crystal, space group, system, functional, result
AlP (aluminum phosphide), F4̄3m, "Al-site Cd in the core of the 30° Al-core Shockley partial, Burgers vector 1/6⟨112⟩, line along ⟨110⟩, glide plane (111), core structure: glide set, with its core atoms paired along the line, one defect per 15.5 Å of line", r2SCAN, "distance from Cd to its nearest atom (at the core, charge +1) 2.44 Å; Löwdin charge of Cd (at the core, charge +1) 1.26 e; distance of its best site from the core's centre (charge +1) 0.5 Å; excess Voronoi volume of its best site in the clean core (charge +1) 3.0 %"
GaN (gallium nitride), P6₃mc, "Cd substituting for Ga at an a-type threading edge dislocation (TED), Burgers vector 1/3⟨11-20⟩, line along [0001], glide plane (1-100), core structure: 5/7 ring, one defect per 10.4 Å of line", r2SCAN, "distance from Cd to its nearest atom (in the bulk, charge -1) 2.18 Å; Löwdin charge of Cd (in the bulk, charge -1) 1.54 e"